Within r2SCAN on HSE06 geometries, a Pt_Hf center in HfZrO4 (Pc, monoclinic) (polar orthorhombic phase, Hf and Zr in alternate (001) planes, charge -3, spin 1/2, about C1 symmetry, nucleus: Pt with 3 O at 2.00 to 2.26 Å, 1 Zr at 2.77 Å and 1 Hf at 2.94 Å, part of the defect and with the most spin) (remark: transition-metal guests' couplings missed their lab check; this charge is never the stable one; much of the isotropic part may be the PAW potential's error; the orbital term is left out, and may be large; in a test radical the isotropic part was over 25% off the all-electron value) is found to have an average of the three principal values of the ¹⁹⁵Pt hyperfine tensor of 3472 MHz.